Calculated properties

Calculations on gallium on the boron site in zinc-blende boron arsenide (zero net charge) with hybrid DFT (HSE06) yield a Ga–As distance to the 4 nearest As neighbors of 2.29 Å and a Ga–As stretching force constant for the 4 nearest As neighbors of 12.4 eV/Å².